First-principles data

Crystal	Symmetry	Case	Functional	Remark	Result
Ga2 Sn1 Te1	I-42d	(110) facet, 10.9 Å thick film	PBEsol	-	electron affinity 4.01 eV
Sn5Ge7	P3m1	B substituting for Ge (site 1 of 7), 1 in 21	PET-OMAD-S (machine-learned potential)	-	substitution energy 1.46 eV
Au5 In2	C2/c	-	PBEsol	-	volume 18.1 Å³ per atom
Cu1 Ga1 La1 Mg1	F-43m	Ag_Mg defect, 1 out of 8	r2SCAN+SOC	-	substitution energy 0.40 eV
Fe5 Ga1	C2/m	(100) facet, 3.4 Å thick film	PBEsol	-	net magnetic moment 2.22 μB per atom
Al2 Ga3 P3 Sb2	Imm2	(100) facet, 8.1 Å thick film	r²SCAN	-	surface energy 0.72 J/m²
Fe2Co3	-	(0001) film, about 8 Å thick ({111} on the underlying cubic axes), with Mn for the outermost Co	PBEsol+SOC	-	density of states within about 0.2 eV of the Fermi level 1.070 states/eV per atom; largest spin moment on one atom 3.763 μB; largest orbital moment on one atom, in size 0.077 μB
Mn8 Si1	I4/mmm	-	r²SCAN	-	lowest optical phonon at the zone centre (negative if imaginary) 109.4 cm⁻¹
TaW3Mo2N6	Cm	neutral Mo vacancy (site 1 of 2), 36-atom cell, from the pure elements	r2SCAN+SOC	doubtful: it includes the strain energy of another functional's geometry	formation energy -2.20 eV
CsCdAs	P4/nmm	-	PBEsol	-	theoretical band gap 0.15 eV
Hg2 Mg2 S5 Zn1	Cm	I_S defect (next to 2 Hg, 1 Mg and 1 Zn), 1 out of 15	vdW-DF3-opt1	doubtful: it includes the strain energy of another functional's geometry	substitution energy 0.99 eV
distrontium cuprate	Immm	Bi_Cu defect, 1 out of 5	N12	doubtful: the average over energy may be far from the value at the Fermi level itself, and can even change the other way	density of states within about 0.4 eV of the Fermi level 0.161 states/eV per atom